compound & symmetry & case & method & remark & result \\
\hline
NiSi & Pnma & cleavage on the (100) plane, MnP-type structure, axes b < a < c, with a stepped cut in a cell of 6.49 × 6.49 Å at 118° & PBEsol on rescaled r²SCAN geometries & not checked against measurements; may depend on the slab's thickness & relaxed work of separation (both faces together, for the lowest structure found in r2SCAN) 4.57 J/m² \\
W & Im$\bar{3}$m & Mn substituting for W at the (112) coherent twin boundary & RPBE on r²SCAN geometries & not checked against measurements & segregation energy (on the site nearest the fault plane, negative if bound) -0.018 eV; segregation energy (on the lowest site near the fault, negative if bound) -0.233 eV \\
aqueous-phase attack of H2O on the oxide of SiGe (modeled by the Ge(OH)F$_{2}$-OSiH$_{3}$ cluster) with rupture of the Ge–O bond & - & associative reaction in pure water with 3 more waters included explicitly & ωB97M-V/SMD//B3LYP-D4 & this method missed its lab check; in ωB97M-V/SMD it lies below a neighboring minimum, so is no barrier from that side & Gibbs energy of the third transition state relative to the separated reactants (2 H transfers, 25 °C) 10.4 kJ/mol; Gibbs energy of the fourth transition state relative to the separated reactants (H transfer, 25 °C) 10.2 kJ/mol \\
2H-phase MoSe$_{2}$ (P63/mmc) with 1% P-for-Se substitution (dopant concentration 3.2×10²⁰ cm⁻³) & - & layered bulk, neutral dopants in a periodic supercell, undoped r2SCAN+rVV10 lattice parameters, without SOC & LAK on r²SCAN+rVV10 geometries & not checked against measurements & Fermi level below the valence band edge (undoped host with as many holes in rigid bands) 0.182 eV; density of states at the Fermi level (undoped host with as many holes in rigid bands) 2.7e+21 per eV per cm³ \\
wurtzite-structure CdSe (P6₃mc) with an I concentration of 1.1×10²¹ cm⁻³, i.e. 6.25% of the Se replaced & - & ordered neutral dopants, r2SCAN+rVV10 lattice parameters of the pristine host, spin-orbit coupling neglected & DFT (r2SCAN) & the same calculation in HSE06 missed its lab check & optical effective mass along c (undoped host with as many electrons in rigid bands) 0.449 m_e; optical effective mass perpendicular to c (undoped host with as many electrons in rigid bands) 0.481 m_e \\
amorphous indium-gallium oxide (1:2 In:Ga) & - & Ga atom (bonded to 4 O at 1.83 to 1.92 Å), defect-free, melt-quenched sample 4 & DFT (r2SCAN) & such values missed their lab check; a learned potential made the glass & quadrupole coupling C_Q of ⁷¹Ga -17.7 MHz; field-gradient asymmetry η 0.25 \\
SiI$_{2}$ on (110)-oriented tetragonal MoSi$_{2}$ with a mixed Mo/Si terminating layer & - & - & rev-vdW-DF2 & some starts fell apart, so it may be short-lived & shortest bond from adsorbate I to surface Mo 2.88 Å; shortest bond from adsorbate Si to surface Si 2.31 Å; shortest bond from adsorbate Si to surface Mo 2.53 Å; longest I-Si bond length within the adsorbate 2.83 Å \\
Cl:Si$_{0.5}$Ge$_{0.5}$(100)-(2×1) with both atoms of every dimer singly Cl-terminated & - & surface Ge atom (bonded to Cl and Si, and to F and N of the adsorbate; 1.2 Å below the adsorbate-free surface's top heavy atom) beside reacted NF3 (split into FN (on Ge and Si), F (on Si) and F (on Ge)), adsorbate coverage of 0.82 per nm² & r²SCAN on r²SCAN+rVV10 geometries & one random arrangement of the alloy; other products may be lower & Bader charge of Ge (ground state) 1.51 e; Bader charge of Ge (with the core hole, counting its charge) 1.53 e \\
α-cristobalite SiO2(101) with 4.9 OCH3 per nm² & - & N atom (in C2H6N; bonded to 2 C, and to C of the surface) of reacted SiMe3(NMe2) (split into C3H9Si (on O) and C3H9N (with CH3 from the slab, with no bond to the surface)), coverage 0.61 per nm² & r²SCAN on r²SCAN+rVV10 geometries & other products may be lower & Bader charge of N (ground state) -1.14 e; Bader charge of N (with the core hole, counting its charge) -1.14 e; adsorbate's gain of Bader electrons with the core hole (which overstates the charge transfer) 0.36 \\
the aqueous cleavage of the Ge-O bond of Ge(OH)3-OGe(OH)3 (a cluster model of GeO2) by OH⁻ & - & 6 further explicit waters, etchant at 1 mol/L, associative path & LC-ωPBE-D3(BJ)/SMD//B3LYP-D4 & this method missed its lab check & Gibbs energy barrier at 25 °C (largest rise from the reactants or any minimum reached first) 19.3 kJ/mol; log10 of the Eyring rate per bond in s⁻¹ (25 °C, 1 mol/L of etchant) 9.4 \\
shorted MIM capacitor with a wurtzite Al$_{0.67}$Sc$_{0.33}$N(0001) dielectric and W(110) electrodes & - & 8 cation planes thick, ordered alloy with zigzag chains of the rarer cation, bcc W strained to fit the film, abrupt single-domain model, polarized from bottom to top, with one N moved from the film's outermost layer into the electrode at the bottom interface, one per 83 Å², neutral cell, planes counted from the interface that the polarization points away from & r²SCAN+rVV10 & not checked against measurements & out-of-plane polar cation-anion offset in cation plane 1 0.48 Å; out-of-plane polar cation-anion offset in cation plane 2 0.51 Å; out-of-plane polar cation-anion offset in cation plane 3 0.51 Å; out-of-plane polar cation-anion offset in cation plane 4 0.52 Å; out-of-plane polar cation-anion offset in cation plane 5 0.52 Å; out-of-plane polar cation-anion offset in cation plane 6 0.52 Å \\
diamond-cubic Ge & Fd$\bar{3}$m & aluminum-fluorine pair ($\mathrm{Al_{Ge}}$–$\mathrm{F_{i}}$), at the measured lattice, charge 0, C1 but nearly Cs symmetry, local vibrational mode: the highest of 4, shared by the defect's Al and F & DFT (r2SCAN) & the cell may be too small & share of the mode's kinetic energy (on the defect's F) 0.73; share of the mode's kinetic energy (on the defect's Al) 0.26; angle of the motion from a ⟨111⟩ direction (for the defect's F) 7 degrees \\
(0001)-oriented wurtzite GaN between short-circuited vanadium-terminated VN(111) electrodes & - & 8 cation layers thick, rock-salt VN strained to match the film, single domain & PBEsol with a finer k-mesh on r²SCAN+rVV10 geometries & the same calculation in HSE06 missed its lab check; an interface reacted; carriers spilled into the film in r2SCAN+rVV10, so barriers and fields reflect a pinned band edge, not the interface; in GaN, electron barriers came out too high and hole barriers too low & electron barrier (interface that the polarization points away from) -0.80 eV; electron barrier (interface that the polarization points toward) 1.19 eV; hole barrier (interface that the polarization points away from) 2.67 eV; hole barrier (interface that the polarization points toward) 0.68 eV \\
zinc-blende GaAs & F$\bar{4}$3m & oxygen-hydrogen pair ($\mathrm{O_{As}}$–$\mathrm{H_{i}}$), charge +2, Cs symmetry, local vibrational mode: the 2nd highest of 5, a bend or wag of H across its bond to O & DFT (r2SCAN) & - & share of the mode's kinetic energy (on the defect's H) 0.95; share of the mode's kinetic energy (on the defect's O) 0.04; angle of the motion from a ⟨110⟩ direction (for the defect's H) 0 degrees \\
Rh(100) surface carrying 10.5 adsorbed iodine atoms per nm², with no termination before adsorption & - & reaction 1/2 I2(g) → I(surface), simulation cell with a 1.15 nm² cross-section parallel to the surface & RPBE//r²SCAN+rVV10 & r2SCAN+rVV10 missed its lab check; a rebuilt layer, which a real surface needn't reach; r2SCAN+rVV10's magnetism here may be an artefact & mean reaction energy (from zero up to this coverage) -0.94 eV; mean reaction energy (from 7.0 per nm² up to this coverage) -0.16 eV \\
initially bare Si(100), with buckled dimers (p(2×2)), after adding 13.5 F per nm² & - & one impact of a neutral 50 eV Ar atom, incident at 55° from the normal, on a line that passes 1.98 Å from F 1.0 Å above the top and 0.81 Å from F 0.9 Å above the top, slab at 0 K, depths below the host's highest atom, negative above it & r²SCAN molecular dynamics & one trajectory, not a mean & distance from the projectile to its nearest atom (at 0.8 fs) 3.25 Å; distance from the projectile to its nearest atom (at 5 fs) 2.76 Å; distance from the projectile to its nearest atom (at 9.2 fs) 2.36 Å; distance from the projectile to its nearest atom (at 13.4 fs) 2.11 Å; distance from the projectile to its nearest atom (at 17.7 fs) 2.08 Å; distance from the projectile to its nearest atom (at 21.9 fs) 2.27 Å \\